According to PET-OMat-S (machine-learned potential), rock salt YTe (remark: without LO-TO splitting) has a highest zone-center phonon frequency of 166 cm⁻¹.
According to MACE-MPA-0 (machine-learned potential), hafnium titanium carbide (HfTi2C4) in Immm (remark: without LO-TO splitting) has a highest zone-center phonon frequency of 795 cm⁻¹.
According to PBEsol, yttrium gold oxide (YAu3O6) in C2/m (remark: without LO-TO splitting) has a highest zone-center phonon frequency of 710 cm⁻¹.
At the PBEsol level, Rb2SnSb2 in Ibam (remark: without LO-TO splitting) shows a highest zone-center phonon frequency of 186 cm⁻¹.
At the PET-OMat-S (machine-learned potential) level, Sc4AsP3S8Se8 in C2 (remark: without LO-TO splitting) shows a highest zone-center phonon frequency of 560 cm⁻¹.
According to PBEsol, NaUO4 in R-3m (+3.6% biaxial strain in the (0001) plane, other dimensions held) (remark: without LO-TO splitting) has a highest zone-center phonon frequency of 750 cm⁻¹.
At the PBEsol level, Ag8Ga intermetallic in I4/mmm (remark: without LO-TO splitting) shows a highest zone-center phonon frequency of 159 cm⁻¹.
According to SevenNet-0 (machine-learned potential), Y3Ni2AuAl3 intermetallic in P-62m (remark: without LO-TO splitting) has a highest zone-center phonon frequency of 271 cm⁻¹.
At the PET-OMAD-S (machine-learned potential) level, MgSbTe2I in C2/m (remark: without LO-TO splitting) shows a highest zone-center phonon frequency of 250 cm⁻¹.
According to vdW-DF, tin zirconium bromide (SnZrBr6) in C2/m (remark: without LO-TO splitting) has a highest zone-center phonon frequency of 203 cm⁻¹.
At the HSE06 level, Nb3WAl2C2 in P3m1 (remark: without LO-TO splitting) shows a highest zone-center phonon frequency of 674 cm⁻¹.
At the MACE-MPA-0 (machine-learned potential) level, Fe6Ga2Al intermetallic in C2/m (remark: without LO-TO splitting) shows a highest zone-center phonon frequency of 326 cm⁻¹.
At the PBEsol level, potassium titanium tungsten nitride (K2TiWN4) in I-4 (remark: without LO-TO splitting) shows a highest zone-center phonon frequency of 1027 cm⁻¹.
According to PET-OMat-S (machine-learned potential), Cr3W6Ta2 in C2/m (remark: without LO-TO splitting) has a highest zone-center phonon frequency of 246 cm⁻¹.
At the HSE06 level, La4In2O in I4/mmm (remark: without LO-TO splitting) shows a highest zone-center phonon frequency of 332 cm⁻¹.
At the PBEsol level, Ti3Mo4 intermetallic in I4/mmm (remark: without LO-TO splitting) shows a highest zone-center phonon frequency of 272 cm⁻¹.